Crystal  Case  Theory  Remark  C_Q(¹⁷O) [MHz]  Electric field gradient asymmetry parameter
amorphous InGaZnO4  O atom (bonded to 2 In and 2 Ga; to 2 In and 1 Ga without the defect; 2.93 Å from the defect) at an O vacancy holding one H (charge -1; as H on metal; the missing O was bonded to 1 In, 1 Ga and 1 Zn; nearest metals In at 1.5 Å, Ga at 1.6 Å, Ga at 2.6 Å, Ga at 3.5 Å and Ga at 3.6 Å)  r2SCAN  such values missed their lab check; a learned potential made the glass; the structure isn't a minimum in HSE06; metals trap two of the electrons, and in HSE06 such forms are almost never as stable as charge +1  3.22  0.09